First-principles data

r²SCAN run on FeNbF6 (Fm-3m), +1% biaxial strain in the (001) plane, other dimensions held (remark: doubtful: the cells may be in different spin or electronic states, so their differences needn't come from the stated change) finished: mean density of states in a window of roughly ±0.2 eV centred on EF = 0.587 states/eV per atom, maximum atom-resolved spin moment = 3.570 Bohr magnetons, strain energy Es = -9.321 meV per atom, average in-plane stress (σxx + σyy)/2 (tensile > 0) = 0.391 GPa